Calculated properties

| Formula | Symmetry | System | Method | Remark | Smallest-magnitude principal value of the ²⁹Si hyperfine tensor [MHz] | Median-magnitude eigenvalue of A(²⁹Si) [MHz] | Largest-magnitude principal component of A(²⁹Si) [MHz] |
|---|---|---|---|---|---|---|---|
| diamond cubic Si | Fd-3m | B on Si's site next to interstitial C, charge 0, spin 1/2, about C2v symmetry, nucleus: Si with 4 Si at 2.34 to 2.36 Å, 4.55 Å from the atom with the most spin, mean of 4 alike | HSE06 hybrid DFT | the isotropic part lacks core polarization | -2.29 | -2.57 | -5.73 |